Simulation summary

formula & symmetry & method & direction-averaged hole mass m$_{h}$ (harmonic mean) [m_e] \\
\hline
RbPbSbCl6 & P312 & r²SCAN & 3.175 \\
orthorhombic Hg$_{2}$Be$_{2}$STe$_{3}$ & Pmm2 & EV93 & 0.212 \\